rev-vdW-DF2 run on saddle point for C diffusing into ferromagnetic Ni(111), C at 2.1 at./nm², between its strongest binding sites 0 to 2.15 Å and 2.15 to 4.3 Å under the surface finished: C height above the topmost atoms of the clean surface = -1.91 angstrom, distance from the carbon atom to its nearest nickel neighbor = 1.70 angstrom, AIM atomic charge q_C = -0.49 e, shift in the total slab moment = -3.1 μB